Task: estimate the DD-PBE0 on HSE06 geometries result for interstitial Fe in α-Al2O3 in R-3c (charge +1, spin 3/2, about Ci symmetry, nucleus: Al with 6 O at 1.84 to 2.03 Å and 1 Fe at 2.19 Å, 2.19 Å from the atom with the most spin, mean of 2 alike) (remark: the isotropic part lacks core polarization).
Answer: isotropic hyperfine parameter a for ²⁷Al -22.7 MHz and axial hyperfine coupling constant b of ²⁷Al with A∥ = a + 2b 0.82 MHz